When GST-225 [No. 8] ((001) in-plane biaxial strain of +2%) is calculated with rev-vdW-DF2, the avg. in-plane stress (+ = tension) is 1.567 GPa. When Hf3 Se10 V2 [No. 164] ((0001) in-plane biaxial strain of +3%) is calculated with PBE+D3(BJ), the avg. in-plane stress (+ = tension) is 4.454 GPa. When ordered Ge0.5Si0.5O2 [No. 82] (-3% biaxial strain parallel to (001), zero out-of-plane strain) is calculated with rigid-ion Morse (force field), the avg. in-plane stress (+ = tension) is -2.030 GPa. When ordered Si0.5Ge2.5N4 [No. 6] ((001) in-plane biaxial strain of +1%) is calculated with PBE, the avg. in-plane stress (+ = tension) is 3.398 GPa. We ran PBEsol on Ge1 O8 Ti3 [No. 8] (+3% biaxial strain parallel to (100), zero out-of-plane strain) and found that its avg. in-plane stress (+ = tension) is 11.93 GPa. We ran PBE on ScIn2GaO6 [R3] (-3% biaxial strain in the (0001) plane) and found that its avg. in-plane stress (+ = tension) is -10.76 GPa. When CrAlB3 [Cm] (-3% biaxial strain in the (001) plane, other dimensions held) is calculated with PBEsol, the avg. in-plane stress (+ = tension) is -19.81 GPa. When Cd1 S1 Se1 Zn1 [No. 156] (+2.4% biaxial strain parallel to (0001), zero out-of-plane strain) is calculated with PBE, the avg. in-plane stress (+ = tension) is 2.680 GPa. When ordered Ge0.5625Si0.4375 [No. 6] ((100) in-plane biaxial strain of +2.4%) is calculated with PBEsol, the avg. in-plane stress (+ = tension) is 3.895 GPa. We ran PBE on As1 Ba1 P1 Pd2 [No. 123] ((001) in-plane biaxial strain of +2%) and found that its avg. in-plane stress (+ = tension) is 2.131 GPa. We ran PBE+D3(BJ) on Mo3 Re1 S5 Se3 [No. 156] ((0001) in-plane biaxial strain of -0.8%) and found that its avg. in-plane stress (+ = tension) is -1.525 GPa. When ordered GeS0.5Te0.5 [No. 6] ((100) in-plane biaxial strain of -0.8%) is calculated with PBE, the avg. in-plane stress (+ = tension) is -0.535 GPa. When Co1 Ni3 Si8 [No. 221] (+1.5% biaxial strain parallel to (001), zero out-of-plane strain) is calculated with PBEsol, the avg. in-plane stress (+ = tension) is 5.223 GPa. When SnGe4Si [Imm2] (-2% biaxial strain in the (001) plane) is calculated with PBEsol, the avg. in-plane stress (+ = tension) is -2.451 GPa. We ran PET-MAD-S 1.6 (machine-learned potential) on AuCoAs2 [P-3m1] (+3% biaxial strain in the (10-10) plane, other dimensions held) and found that its avg. in-plane stress (+ = tension) is 6.846 GPa. When Co2 Pd1 Pt1 [No. 99] ((110) in-plane biaxial strain of -1.2%) is calculated with EAM (force field), the avg. in-plane stress (+ = tension) is -2.519 GPa. We ran PBEsol on ordered Ge0.4Si0.6 [No. 12] ((001) in-plane biaxial strain of -2.4%) and found that its avg. in-plane stress (+ = tension) is -4.122 GPa. We ran PBEsol on Au1 Pd1 Sn8 [No. 21] ((001) in-plane biaxial strain of -0.75%) and found that its avg. in-plane stress (+ = tension) is -0.896 GPa. We ran PBE on γ-cobalt(II) orthosilicate ((001) in-plane biaxial strain of +1.5%) (remark: doubtful) and found that its avg. in-plane stress (+ = tension) is 4.480 GPa. When O6 Pb1 Sr1 Ti2 [No. 123] (+2.4% biaxial strain parallel to (001), zero out-of-plane strain) is calculated with PBE, the avg. in-plane stress (+ = tension) is 8.422 GPa. We ran PBE on B2 Ga2 W1 [No. 44] ((100) in-plane biaxial strain of -2.4%) and found that its avg. in-plane stress (+ = tension) is -8.906 GPa. We ran r2SCAN on ordered Sn0.5Ge0.5O2 [No. 30] ((001) in-plane biaxial strain of +3%) and found that its avg. in-plane stress (+ = tension) is 11.42 GPa. When Sc3Al2InN6 [C2/m] (+3% biaxial strain in the (001) plane, other dimensions held) is calculated with PBEsol, the avg. in-plane stress (+ = tension) is 13.32 GPa. We ran PBE on Cd2BiTaO6 [R-3] (-3% biaxial strain in the (0001) plane) and found that its avg. in-plane stress (+ = tension) is -8.599 GPa.